Calculated properties

orthorhombic ZnCuGaAl [Cmme, #67] by DFT (PBEsol) → cell volume per atom 14.3 Å³/atom
rhombohedral In<sub>3</sub>GaSe<sub>4</sub> [R3m, #160] by rVV10 → cell volume per atom 29.4 Å³/atom
RbNaBr2 [R-3m] by r2SCAN meta-GGA → lowest optical phonon frequency at Γ (imaginary shown as negative) 70.51 cm⁻¹, ⟨ε<sub>∞</sub>⟩ 2.581, n<sub>avg</sub> (long-wavelength limit, mean over directions) 1.607, linear birefringence (e-ray index minus o-ray index) 0.012
tetragonal Ti<sub>2</sub>VSi<sub>2</sub> [P4/mbm, #127], +1% strain applied along the [110] axis by HISS → cell volume per atom 14.1 Å³/atom